First-principles data

pristine copper (100) substrate, surface Cu atom (bonded to 8 Cu, and to C of the adsorbate; 0.1 Å above the adsorbate-free surface's top heavy atom; one of 3 alike) beside intact adsorbed Ru(EtCp)2, adsorbate coverage of 0.99 per nm² by r2SCAN+rVV10 (remark: partly dissociated, with a bond stretched by over 18%) => smallest bond length d(Cu–Cu) 2.50 Å, longest Cu-Cu bond distance 2.61 Å, distance from surface Cu to the bonded C atom of the adsorbate 2.20 Å